Calculated properties

gaseous SiH2Br⁺, singlet, cation of: bromosilyl radical by ωB97X-D3(BJ) => harmonic wavenumber (mode 1 of 6 in ascending order) 548 cm-1, harmonic wavenumber (mode 2 of 6 in ascending order) 600 cm-1, harmonic wavenumber (mode 3 of 6 in ascending order) 694 cm-1, harmonic wavenumber (mode 4 of 6 in ascending order) 948 cm-1, harmonic wavenumber (mode 5 of 6 in ascending order) 2326 cm-1, harmonic wavenumber (mode 6 of 6 in ascending order) 2378 cm-1
InGaZnO₄ in a low-density amorphous state at 5.53 g/cm³, O atom (bonded to 2 In and 1 Zn at 1.90 to 2.07 Å), defect-free, quenched sample 8 by r²SCAN (remark: such values missed their lab check; a learned potential made the glass) => quadrupole coupling C_Q of ¹⁷O 5.22 MHz, field-gradient asymmetry η 0.49
clean (111) facet of Cu, bis(ethylcyclopentadienyl)ruthenium adsorbed on a full inhibitor layer of benzenethiol (bound by PhSH → C6H5S* + ½ H2; 5.4 per nm²), less one molecule per cell,, 1.48 nm² cell by optB88-vdW//r²SCAN+rVV10 (remark: not checked against measurements) => molecular adsorption energy (negative if bound) -0.75 eV
bare cubic TaN(100), distorted, reaction HfI4 → HfI3* + I*, 1.54 nm² cell, gas at 10 Pa by transition-state theory on optB88-vdW//r²SCAN+rVV10 (remark: r2SCAN+rVV10 missed its lab check on sticking probabilities; its electronic state is in doubt; the ideal slab's distortion is peculiar to this cell) => Arrhenius activation energy of the reaction from the adsorbed state (250 °C) 0.67 eV, log10 of the rate constant of the reaction from the adsorbed state in s⁻¹ (250 °C) 6.4
(2×2)-O_hcp/Ru(0001) at θ_O = 0.25, Hf atom (bonded to H and 12 C) of intact adsorbed HfCp2Me2, coverage 0.99 per nm² by RPBE ΔSCF on r²SCAN+rVV10 geometries (remark: not checked against measurements; at best metastable, as a reacted form is lower; less sure for a transition metal in a compound) => core-level Hf 4f7/2 binding-energy shift (relative to Hf bonded to 12 C in gaseous HfCp2Me2, after adding the adsorbate-free surface's work function) 0.05 eV
Si vacancy close to the SiO₂/strained Si₀.₇₅Ge₀.₂₅(001) interface (in-plane lattice constant of Si), 8.9 Å into the Si0.75Ge0.25 from interface 2, at a site bonded to 1 Ge + 3 Si by r²SCAN (remark: one site in one model; not converged with the cell's size; the same calculation in HSE06 missed its lab check) => effective correlation energy U (charge +1) 0.33 eV
MgF2(110), reaction Mg(hfac)* + F* + Hhfac(g) → Mg(hfac)2* + HF(g) at a top Mg atom (originally bonded to 5 F), 1.58 nm² cell by rev-vdW-DF2//r²SCAN+rVV10 (remark: not checked against measurements; a state may be metastable) => reaction energy of the ligand's uptake 0.72 eV
TiN(111) surface with a full O monolayer at bulk-continuation N sites, one in three O present as O-H, reaction O-H* + RuCpEt(CO)2 → O-RuEt(CO)2* + CpH (RuCpEt(CO)2 = dicarbonyl(cyclopentadienyl)(ethyl)ruthenium), 0.93 nm² cell by rev-vdW-DF2//r²SCAN+rVV10 (remark: r2SCAN+rVV10 missed its lab check on barriers; from a constrained structure, not a true saddle) => activation barrier (from the adsorbed state) 1.58 eV, transition-state energy (relative to the separated reactants) 0.77 eV
SiH₂ adsorbed on the (101̄2) facet of NbSi₂ with Si as the terminating layer by rev-vdW-DF2 => net Bader charge on the adsorbate -0.29 e, work function change on adsorption (one adsorbate per 1.53 nm²) -0.17 eV, highest harmonic wavenumber of the adsorbate 2112 cm-1
CF₃COOH on unpassivated, bare Mo(110), coverage 0.89 per nm², intact by vdW-DF2 => shortest bond from adsorbate C to surface Mo 2.27 Å
4H-silicon carbide (P6₃mc), La substitutional on C (La_C), 4H polytype, hexagonal (h) C site, charge -1, La relaxed off the site, no free-carrier scattering, 1e20 defects/cm³, 300 K, relaxation-time approximation by HSE06 (partly with r²SCAN force constants) + T-matrix and Boltzmann transport (remark: the same calculation in r2SCAN missed its lab check on dopants that give free carriers; the defect's scattering is probably a little low; from a small supercell, whose images affect the defect strongly) => phonon frequency (below which 50% of the heat is carried) 2.1 THz, phonon mean free path (below which 50% of the heat is carried) 890 nm
addition channel of the gas-phase MoOCl₃ + H₂ reaction leading to MoH(OH)Cl₃ by r²SCAN-D4//ωB97X-D3(BJ) (remark: not checked against measurements) => reaction enthalpy at 298 K 72.0 kJ/mol
monoclinic HfO₂, space group P21/c, doped with aluminum (6.25% of cation sites) and containing 1.56% compensating oxygen vacancies, clamped to the polar phase's (111) plane at +3% biaxial strain, in its own lowest orientation, one quasi-random Hf30Al2O63 cell by r²SCAN+rVV10 => mean Bader charge of Al 2.59 e, mean Bader charge of Hf 2.72 e, mean Bader charge of O -1.38 e
polar orthorhombic (Pca21) Hf0.5Zr0.5O2 with N on 6.25% of the anion sites and compensating vacancies on 3.12% of the O sites, stress-free, one quasi-random Hf16Zr16O58N4 cell, uniform polarization reversal with the polar and spacer layers swapping roles by HSE06 on r²SCAN+rVV10 geometries (remark: not checked against measurements) => switching barrier 45.9 meV per formula unit
ZrN (Fm-3m), dissolved Na, rich limits set by the pure elements or spontaneous vacancies, ignoring other compounds by RPBE on r²SCAN geometries (remark: not checked against measurements) => equilibrium activation energy of diffusion as an interstitial, from its most stable site (Zr-rich) 8.28 eV, equilibrium activation energy of diffusion as an interstitial, from its most stable site (N-rich) 10.25 eV
SiMe3(NHSiMe3) adsorbed on bare AlN(10-10), coverage 0.59 per nm², intact by RPBE-D3//r²SCAN+rVV10 (remark: not checked against measurements; at best metastable, as a reacted form is lower in r2SCAN+rVV10) => adsorption energy (negative if bound) -1.97 eV
beryllium oxide (P6₃mc), four-layer cubic inclusion on (0001), both faces together by LDA on r²SCAN geometries (remark: not checked against measurements) => fault energy 135 mJ/m²
gas-phase reaction CH3N(CH3)CHO → HN(CH3)2 + CO by ωB97M(2)//PBE0-D3(BJ) (remark: the same calculation in ωB97M-V missed its lab check on main-group barriers) => activation enthalpy at 298 K (one step) 336.8 kJ/mol
neutral B atom interacting with a neutral Rh atom in vacuum, lowest electronic state found, spin-unrestricted by scalar-relativistic r²SCAN => net number of unpaired spins (0.125 Å apart) 2, net number of unpaired spins (0.15 Å apart) 2, net number of unpaired spins (0.2 Å apart) 2, net number of unpaired spins (0.25 Å apart) 0.00, net number of unpaired spins (0.3 Å apart) 0.00, net number of unpaired spins (0.35 Å apart) 0.00
180° domain boundary on (101̄0) in wurtzite Zn₀.₉₁₇Cd₀.₀₈₃O, the zigzag inversion boundary IDB*, one random arrangement of 216 sites by PBEsol on r²SCAN+rVV10 geometries (remark: not checked against measurements) => wall energy 145 mJ/m², mean barrier for the wall to move one step, held flat 238 mJ/m²
neutral Mg atom interacting with a neutral Br atom in vacuum, lowest electronic state found, relative to the separate atoms by scalar-relativistic PBE0 (remark: not checked against measurements; the basis may hold a barely bound electron too tightly) => interaction energy (0.6 Å apart) 506.6 eV
single H2O inserted into amorphous In-Ga-Zn oxide (1:3:6 cation ratio) as an intact molecule or an OH pair by HISS (remark: a learned potential made the glass; not checked against measurements, and a related check on crystals missed) => standard deviation over sites beside voids of the energy as two hydroxyls less that as the whole molecule 0.36 eV
clean (110) facet of W, reaction [C3H8N]* + Hf(NMe2)4 → NMe2* + [C3H8N]Hf(NMe2)3* (Hf(NMe2)4 = tetrakis(dimethylamido)hafnium) at a full inhibitor layer of trimethylamine (bound by NMe3 → C3H8N* + ½ H2; 3.4 per nm²), less one molecule per cell,, 1.48 nm² cell by r²SCAN+rVV10 (remark: an unconfirmed saddle) => Bader charge of the reacting W atom at the transition state 0.36 e, Bader charge of the reacting Hf atom at the transition state 2.42 e
monoclinic ZrO₂, space group P21/c, doped with indium (6.25% of cation sites) and containing 1.56% compensating oxygen vacancies, stress-free, one quasi-random Zr30In2O63 cell by HSE06 on r²SCAN+rVV10 geometries (remark: not checked against measurements) => theoretical band gap (counting any defect levels) 4.9 eV